Task: estimate the r²SCAN+rVV10 result for the band of the O-H stretch of weakly hydrogen-bonded OH bonded to Si (the higher in wavenumber of 2 such; 4 modes per cell) at the reacting site after the step O-MoOCl3* + H2O → O-MoOCl2(OH)* + HCl (earlier: MoOCl4 binds at O-H and loses Cl as HCl) on α-cristobalite SiO2(101) with a single-silanol density of 4.9 nm⁻² (1.6 nm² cell) (remark: such values missed their lab check in r2SCAN+rVV10; the product may have lower forms).
Answer: harmonic wave number of the lowest-energy mode in the band 3695 cm⁻¹, harmonic wave number of the uppermost mode in the band 3772 cm⁻¹, harmonic vibrational frequency for an electric field normal to the surface 3709 cm⁻¹ and harmonic wavenumber for an electric field parallel to the surface 3726 cm⁻¹

Task: estimate the r²SCAN+rVV10 result for the band of the antisymmetric C-H stretch of CH3 bonded to N (the 2nd highest in wavenumber of 3 such; 7 modes per cell) at the reacting site after the step Ta(NMe2)5 → Ta(NMe2)4* + NMe2* on clean Ru(0001) (1.0 nm² cell) (remark: such values missed their lab check in r2SCAN+rVV10; the product may have lower forms).
Answer: harmonic wave number of the lowest-energy mode in the band 2935 cm⁻¹ and harmonic wave number of the uppermost mode in the band 3031 cm⁻¹